Calculated properties

crystal  symmetry  system  theory  remark  result
amorphous Ga2O3  -  Ga atom (bonded to 5 O at 1.87 to 2.03 Å) (the higher in coupling of 2 such), defect-free quenched configuration #7  r2SCAN with semicore states  such values missed their lab check; a learned potential made the glass  quadrupole coupling C_Q of ⁷¹Ga 21.6 MHz
amorphous In-Ga mixed oxide with a molar In-to-Ga ratio of 1:2  -  Ga atom (bonded to 4 O; 3.83 Å from the defect) at an O vacancy holding one H (charge +1; as H on metal; the missing O was bonded to 1 In and 2 Ga; nearest metals Ga at 1.9 Å, In at 2.3 Å, Ga at 2.5 Å, Ga at 2.8 Å and Ga at 3.5 Å)  r2SCAN  such values missed their lab check; a learned potential made the glass  quadrupole coupling C_Q of ⁷¹Ga 20.2 MHz; field-gradient asymmetry η 0.71
hydroxylated wurtzite ZnO(0001) surface with 5.6 OH per nm² in bridge sites  -  C atom (in C2H7OSn; bonded to 3 H and Sn; one of 2 alike) of the adsorbed product of the step O-SnMe3* + H2O → O-SnMe2(OH)* + CH4 (earlier: SnMe4 binds at O-H and loses Me as CH4), at a coverage of 0.92/nm²  HSE06 ΔSCF on r2SCAN+rVV10 geometries  not checked against measurements; the slab has an unscreened polarization field; the product may have lower forms  core-level C 1s binding-energy shift (relative to C bonded to 3 H and Sn in gaseous SnMe4) -1.55 eV
interstitial H near the interface of SiO2 on relaxed Si0.25Ge0.75(001)  -  1.0 Å past interface 2 into the amorphous SiO2, for q = +1 bound to 1 Ge + 1 Si, for q = -1 bound to 1 Si  TASK  one site in one model; its depth differs with its charge; the same calculation in HSE06 missed its lab check  transition level above valence band of Si0.25Ge0.75 (+1/-1) 0.12 eV
amorphous In2O3  -  In atom (bonded to 5 O; 3.48 Å from the defect) at an O vacancy with one H 2.8 Å away (charge -1; as H on metal; the missing O was bonded to 4 In; the metals nearest to the vacant site are In at 1.8 Å, In at 2.1 Å, In at 2.1 Å, In at 2.6 Å and In at 3.7 Å)  r2SCAN  not checked against measurements; a learned potential made the glass; it may ionize in a larger cell; metals trap two of the electrons, and in HSE06 such forms are almost never as stable as charge +1; without the cell's charged background, about 0.2 eV higher per unit of positive charge; with the core hole its sign may differ  initial-state In 1s binding-energy shift (relative to its element's mean in the defect-free film) -0.12 eV; initial-state In 1s binding-energy shift (relative to the same atom without the defect) -0.04 eV
Cr at a Σ17(530)[001] STGB of bcc Mo  -  1 solute atom per 0.87 nm²  PBEsol  the same calculation in r2SCAN missed its lab check  segregation energy from a substitutional site in bulk Mo (negative if bound) (most stable site) -0.41 eV
4H-SiC  P63mc  P on C's site next to interstitial H, on the quasi-cubic site of C, net spin 0 μB at charge +2 and 1 μB at charge +1, in a metastable form at charge +1  DD-r2SCAN  one charge is never the lowest (negative U); it has rearranged away from the named sites; the pair isn't bound at some charges; such values missed their lab check  relaxation energy (charge +2, from the geometry of charge +1) 0.50 eV; Huang Rhys factor (charge +2, from the geometry of charge +1) 8.7; effective phonon energy (charge +2, along the +2/+1 configuration coordinate) 51 meV; effective phonon energy (charge +1, along the +2/+1 configuration coordinate) 53 meV; emission width at 0 K (hole capture at charge +1) 0.38 eV
the reaction AlH2(acac)* → AlH2* + acac* on Pt(111)  -  acac: acetylacetonate  RPBE//rev-vdW-DF2  this method puts whole depositions too far uphill; a bond is so stretched that an adsorbate may be little more than its pieces  reaction energy (each species adsorbed separately) -0.65 eV
rhenium (Re)  P6_3/mmc  one oxygen atom captured by a single vacancy, equilibrium vacancies, 1 bar O2, compound formation excluded  PBEsol on rescaled r2SCAN geometries  not checked against measurements  log10 of the solubility in O atoms per host atom (100 °C) -22.2; log10 of the solubility in O atoms per host atom (400 °C) -14.3; log10 of the solubility in O atoms per host atom (800 °C) -10.6
gaseous Ge(SiH3)  -  name: (silyl)germanium  binary-encounter-Bethe (BEB) theory on G0W0 levels//ωB97X-D3(BJ)  not checked against measurements  electron energy at the peak of the ionization cross section 50 eV
wurtzite AlN  P63mc  C on N's site next to Ti on Al's site, charge +1, spin 1/2, about C3v symmetry, nucleus: Ti with 3 N at 1.92 Å and 1 C at 1.97 Å, part of the defect, 1.97 Å from the atom with the most spin  PBEsol on HSE06 geometries  transition-metal guests' couplings missed their lab check; much of the isotropic part may be the PAW potential's error; the orbital term is left out, and may be large  isotropic ⁴⁷Ti hyperfine coupling a -77.5 MHz
O interstitial near the amorphous HfO2/amorphous InGaZn4O7 interface  -  0.1 Å into amorphous InGaZn4O7 from interface 2, bonded to 2 O at charge +2 and to 1 Ga + 1 Hf + 1 Zn at charge -2  HISS  one site in one model; not converged with the cell's size; the same calculation in HSE06 missed its lab check  effective correlation energy U (charge -1) -1.30 eV